With DFT-PBEsol, we obtain for rhombohedral BAlN$_{2}$ in #160 an elastic constant C33 of 673.4 GPa, an elastic constant C44 of 120.4 GPa, a Poisson's ratio (Hill average) of 0.264, a Vickers hardness (empirical estimate) of 21.37 GPa, a longitudinal speed of sound in a polycrystal of 11.51 km/s and a transverse speed of sound in a polycrystal of 6.517 km/s. Calculations on tetragonal B$_{2}$AsSb in #115 (+1.2% biaxial strain in the (001) plane) with DFT-PBEsol yield an elastic constant C33 of 215.4 GPa, an elastic constant C44 of 118.6 GPa, an energy relative to the unstrained cell of 3.438 meV/atom, a mean in-plane stress, positive in tension of 2.891 GPa, a Poisson's ratio (Hill average) of 0.153 and a longitudinal speed of sound in a polycrystal of 6.556 km/s. Calculations on trigonal YAlN$_{2}$ in #156 (+1.5% biaxial strain in the (0001) plane) with DFT-PBEsol yield an elastic constant C33 of 177.4 GPa, an elastic constant C44 of 45.62 GPa, an energy relative to the unstrained cell of 2.984 meV/atom, a mean in-plane stress, positive in tension of 2.313 GPa, a Poisson's ratio (Hill average) of 0.352 and a longitudinal speed of sound in a polycrystal of 6.725 km/s. With DFT-PBEsol, we obtain for HfTaC2 in P4/nmm an elastic constant C33 of 676.3 GPa, an elastic constant C44 of 192.7 GPa, a Poisson's ratio (Hill average) of 0.201, a longitudinal speed of sound in a polycrystal of 6.528 km/s, a transverse speed of sound in a polycrystal of 3.992 km/s and an elastic Debye temperature of 581.0 K. With DFT-PBEsol, we obtain for RuGa in R-3m an elastic constant C33 of 399.1 GPa, an elastic constant C44 of 92.29 GPa, a Poisson's ratio (Hill average) of 0.305, a longitudinal speed of sound in a polycrystal of 5.882 km/s, a transverse speed of sound in a polycrystal of 3.115 km/s and an elastic Debye temperature of 436.8 K. Calculations on tetragonal Cd$_{3}$STe$_{2}$ in #119 with DFT-PBEsol yield an elastic constant C33 of 56.49 GPa, an elastic constant C44 of 19.68 GPa, a Poisson's ratio (Hill average) of 0.359, a longitudinal speed of sound in a polycrystal of 3.446 km/s, a transverse speed of sound in a polycrystal of 1.618 km/s and an elastic Debye temperature of 172.9 K. With DFT-PBEsol, we obtain for trigonal SrGaSiH in #156 an elastic constant C33 of 65.65 GPa, an elastic constant C44 of 44.25 GPa, a Poisson's ratio (Hill average) of 0.179, a longitudinal speed of sound in a polycrystal of 5.195 km/s, a transverse speed of sound in a polycrystal of 3.248 km/s and an elastic Debye temperature of 406.0 K. With DFT-PBEsol, we obtain for trigonal ordered ZnS$_{0.5}$Se$_{0.5}$ in #156 (-0.5% biaxial strain in the (0001) plane) an elastic constant C33 of 140.6 GPa, an elastic constant C44 of 25.19 GPa, an energy relative to the unstrained cell of 0.752 meV/atom, a mean in-plane stress, positive in tension of -0.752 GPa, a Poisson's ratio (Hill average) of 0.318 and a longitudinal speed of sound in a polycrystal of 4.848 km/s.